Simulation summary

a-InGaZnO₄ obtained at a quenching rate of 270 K ps⁻¹, O atom (bonded to 1 In, 1 Ga and 2 Zn; 3.70 Å from the defect) at an O vacancy holding two H (charge +2; as one H on metal and a hydroxyl; the missing O was bonded to 2 In and 2 Ga; nearest metals Ga at 1.8 Å, In at 2.0 Å, Ga at 2.4 Å, In at 2.6 Å and In at 3.7 Å)
functional: HSE06 on r2SCAN geometries
remark: such values missed their lab check; a learned potential made the glass
C_Q (e²qQ/h) of ¹⁷O: 2.82 MHz